Q: What does rVV10 give for monoclinic Al₃B₄N₇ in Cm (under an applied pressure of 2 GPa) (remark: doubtful)?
A: The effective mass of electrons is 0.47 mₑ.

Q: What does PBE give for monoclinic ordered TiPtS₃.₅Se₀.₅ in Cm?
A: The effective mass of electrons is 0.44 mₑ.

Task: estimate the LDA (VWN) result for rhombohedral YInGa₂O₆ in R3.
Answer: effective mass of electrons 0.27 mₑ

Q: What does LDA give for Ga4Al3As7 in Cm (-1.2% biaxial strain in the (100) plane) (remark: doubtful)?
A: The effective mass of electrons is 0.07 mₑ.

Task: estimate the PBE result for cubic PbTiO₃ in Pm3̄m (remark: doubtful).
Answer: effective mass of electrons 0.68 mₑ

Q: What does LDA give for tetragonal ZrWO₅ in I4mm (remark: doubtful)?
A: The effective mass of electrons is 0.40 mₑ.

Task: estimate the AM05 result for Al3InN4 in I4/mmm (remark: doubtful).
Answer: effective mass of electrons 0.33 mₑ

Q: What does PBE give for hexagonal Ca₃ZnO₄ in P6̄m2?
A: The effective mass of electrons is 0.40 mₑ.

Task: estimate the PBE+rVV10L result for In4Se3S in P3m1.
Answer: effective mass of electrons 0.08 mₑ

Q: What does GFN1-xTB (tight binding) give for trigonal ordered WS₁.₇₅Se₀.₂₅ in P3m1 (+1% isotropic strain within the (0001) plane)?
A: The effective mass of electrons is 0.57 mₑ.

Q: What does BLYP give for orthorhombic ordered Sn₀.₂₅Si₀.₇₅O₂ in Pmmm?
A: The effective mass of electrons is 0.39 mₑ.

Task: estimate the LDA+U result for orthorhombic ordered BaZr₀.₅Ti₀.₅O₃ in Amm2 (+1% uniaxial deformation along [100], cell otherwise fixed).
Answer: effective mass of electrons 0.69 mₑ